| compound | symmetry | case | method | result |
|---|---|---|---|---|
| ordered In0.625Al0.375As | Cm | - | MACE-MPA-0 (machine-learned potential) | V/N 27.1 Å^3/atom |
| RhBiSe | P213 | constrained to the RhSbSe lattice | PET-MAD-S 1.6 (machine-learned potential) | softest optical mode frequency at q = 0 (negative if unstable) 78.56 1/cm |
| Fe4Pt5 | I4/mmm | - | mBEEF | magnetic moment per atom 1.59 μB per atom |
| Ir2In3 | P-3m1 | - | DFT (r2SCAN) | ρ × λ parallel to the c axis 17.18 10⁻¹⁶ Ω m² |